Calculated properties

rev-vdW-DF2 run on Cu(100) (clean surface), ordered monolayer of the phosphonic acid C12H27O3P (R-PO(OH)2 → RPO3H* + ½ H2, R = dodecyl), molecular coverage 3.94 nm⁻², 1 per periodic cell (remark: this kind of calculation missed its lab check) finished: monolayer thickness d between the uppermost atoms of the uncoated substrate and of the molecules, neglecting H = 13.4 angstrom
rev-vdW-DF2 run on bare Ru(0001), ordered monolayer of the alcohol C12H26O (R-OH → RO* + ½ H2, R = dodecyl), 5.29 molecules per nm², 1 per cell (remark: this kind of calculation missed its lab check) finished: monolayer thickness d between the uppermost atoms of the uncoated substrate and of the molecules, neglecting H = 16.7 angstrom